Simulation summary

Crystal	Space group	Method	Result
RbCuTiSe<sub>2</sub>S	Cmcm	DFT-r2SCAN	plasma energy 0.67 eV; rms band velocity at the Fermi level 2.18 ×10⁵ m/s; figure of merit ρ<sub>0λ</sub> 272 ×10⁻¹⁶ Ω m²; smallest principal plasma frequency 0.14 eV; ω<sub>p</sub>,max 1.08 eV; electrical resistivity times electron mean free path (ρ·λ) for transport along the best axis 108 ×10⁻¹⁶ Ω m²
intermetallic U<sub>3</sub>Pt<sub>4</sub>Ga<sub>2</sub>	C2/m	DFT-r2SCAN	plasma energy 2.07 eV; rms band velocity at the Fermi level 2.21 ×10⁵ m/s; figure of merit ρ<sub>0λ</sub> 29.2 ×10⁻¹⁶ Ω m²; smallest principal plasma frequency 1.39 eV; ω<sub>p</sub>,max 2.92 eV; electrical resistivity times electron mean free path (ρ·λ) for transport along the best axis 16.5 ×10⁻¹⁶ Ω m²
intermetallic LaCoAl<sub>11</sub>	C2/m	DFT-r2SCAN	plasma energy 5.21 eV; rms band velocity at the Fermi level 6.55 ×10⁵ m/s; figure of merit ρ<sub>0λ</sub> 13.0 ×10⁻¹⁶ Ω m²; smallest principal plasma frequency 4.17 eV; ω<sub>p</sub>,max 6.12 eV; electrical resistivity times electron mean free path (ρ·λ) for transport along the best axis 9.84 ×10⁻¹⁶ Ω m²
Hf<sub>2</sub>ZrIrAu<sub>2</sub>Al<sub>3</sub>	Amm2	DFT-r2SCAN	plasma energy 2.81 eV; rms band velocity at the Fermi level 3.66 ×10⁵ m/s; figure of merit ρ<sub>0λ</sub> 25.6 ×10⁻¹⁶ Ω m²; smallest principal plasma frequency 2.07 eV; ω<sub>p</sub>,max 3.85 eV; electrical resistivity times electron mean free path (ρ·λ) for transport along the best axis 12.8 ×10⁻¹⁶ Ω m²
La<sub>4</sub>YTe<sub>5</sub> (lanthanum yttrium telluride)	I4/m	r2SCAN+rVV10	plasma energy 4.34 eV; rms band velocity at the Fermi level 5.86 ×10⁵ m/s; figure of merit ρ<sub>0λ</sub> 16.5 ×10⁻¹⁶ Ω m²; smallest principal plasma frequency 4.18 eV; ω<sub>p</sub>,max 4.64 eV; electrical resistivity times electron mean free path (ρ·λ) for transport along the best axis 14.7 ×10⁻¹⁶ Ω m²
intermetallic Y<sub>3</sub>Ir<sub>8</sub>Zn	R3m	DFT-r2SCAN	plasma energy 2.69 eV; rms band velocity at the Fermi level 2.33 ×10⁵ m/s; figure of merit ρ<sub>0λ</sub> 17.7 ×10⁻¹⁶ Ω m²; smallest principal plasma frequency 2.61 eV; ω<sub>p</sub>,max 2.73 eV; electrical resistivity times electron mean free path (ρ·λ) for transport along the best axis 17.0 ×10⁻¹⁶ Ω m²
LaWN3	Amm2	DFT-r2SCAN	plasma energy 1.36 eV; rms band velocity at the Fermi level 3.53 ×10⁵ m/s; figure of merit ρ<sub>0λ</sub> 130 ×10⁻¹⁶ Ω m²; smallest principal plasma frequency 0.13 eV; ω<sub>p</sub>,max 1.69 eV; electrical resistivity times electron mean free path (ρ·λ) for transport along the best axis 85.0 ×10⁻¹⁶ Ω m²
intermetallic Ru<sub>2</sub>InSn	Fm-3m	DFT-r2SCAN	plasma energy 5.79 eV; rms band velocity at the Fermi level 8.13 ×10⁵ m/s; figure of merit ρ<sub>0λ</sub> 12.1 ×10⁻¹⁶ Ω m²
Mg<sub>2</sub>Pd<sub>4</sub>BiSb (magnesium palladium bismuth antimonide)	R-3m	DFT-r2SCAN	plasma energy 5.33 eV; rms band velocity at the Fermi level 7.83 ×10⁵ m/s; figure of merit ρ<sub>0λ</sub> 13.6 ×10⁻¹⁶ Ω m²; smallest principal plasma frequency 5.32 eV; ω<sub>p</sub>,max 5.37 eV; electrical resistivity times electron mean free path (ρ·λ) for transport along the best axis 13.6 ×10⁻¹⁶ Ω m²
intermetallic Li<sub>4</sub>Au<sub>2</sub>InAl	P-4m2	DFT-r2SCAN	plasma energy 7.12 eV; rms band velocity at the Fermi level 10.3 ×10⁵ m/s; figure of merit ρ<sub>0λ</sub> 10.3 ×10⁻¹⁶ Ω m²; smallest principal plasma frequency 6.97 eV; ω<sub>p</sub>,max 7.19 eV; electrical resistivity times electron mean free path (ρ·λ) for transport along the best axis 10.1 ×10⁻¹⁶ Ω m²
intermetallic Sr<sub>2</sub>CaAu	Cmcm	DFT-r2SCAN	plasma energy 3.10 eV; rms band velocity at the Fermi level 3.73 ×10⁵ m/s; figure of merit ρ<sub>0λ</sub> 21.4 ×10⁻¹⁶ Ω m²; smallest principal plasma frequency 2.40 eV; ω<sub>p</sub>,max 3.61 eV; electrical resistivity times electron mean free path (ρ·λ) for transport along the best axis 17.1 ×10⁻¹⁶ Ω m²
BaAgRu2O8	C2/m	DFT-r2SCAN	plasma energy 0.81 eV; rms band velocity at the Fermi level 0.96 ×10⁵ m/s; figure of merit ρ<sub>0λ</sub> 78.9 ×10⁻¹⁶ Ω m²; smallest principal plasma frequency 0.48 eV; ω<sub>p</sub>,max 1.15 eV; electrical resistivity times electron mean free path (ρ·λ) for transport along the best axis 42.2 ×10⁻¹⁶ Ω m²